Compound & Symmetry & System & Theory & Relative volume change [%] \\
\hline
Ca2V2Ni11Pd & #139 & at 6 gigapascals & DFT-r2SCAN & -3.676 \\
In2Ga5As5Sb2 & R3m & at 1 GPa & DFT-r2SCAN & -1.588 \\
PdAu3Ga6 & #156 & at 4 gigapascals & DFT-r2SCAN & -3.593 \\
Ca2Au4GaGe3 & #115 & at 8 gigapascals & DFT-r2SCAN & -7.448 \\